Computed values

With rVV10, we obtain for Sn₃S₄Te₂ (C2/m) a mean separation ⟨d⟩ between tin and its 5 closest neighbors of 2.725 Å.
Calculations on intermetallic Pd₇Sn₄Pb₄ (Pm) with r2SCAN yield a mean separation ⟨d⟩ between tin and its 5 closest neighbors of 2.773 Å and a mean separation ⟨d⟩ between lead and its 5 closest neighbors of 2.865 Å.